Simulation summary

scheelite-type CaMoO4(114); r2SCAN; γ_surf 0.7 J/m²